At the PBEsol ΔSCF on r2SCAN+rVV10 geometries level, a surface Si atom (bonded to 3 Si, and to Cl of the adsorbate; 0.3 Å below the adsorbate-free surface's top heavy atom) beside the adsorbed product of the step HfCl4 → HfCl3* + Cl* on clean Si(100)-p(2×2) surface with asymmetric dimers (adsorbed at a surface density of 0.85 × 10¹⁴ per cm²) (remark: its lab check passed, but had no case like this; the product may have lower forms) shows a core-level Si 2p3/2 binding energy (from the vacuum level of the adsorbate-free surface, calibrated to one measured line) of 105.21 eV and a core-level Si 2p3/2 binding-energy shift (relative to the substrate's own line) of 0.87 eV.